TiMnRhSi (space group F$\bar{4}$3m, no. 216) was studied in HSE06, where its theoretical E$_g$ equals 1.34 eV. Ni$_4$ZnAs$_3$ (space group P$\bar{6}$m2, no. 187) was studied in HSE06, where its theoretical E$_g$ equals 0.00 eV.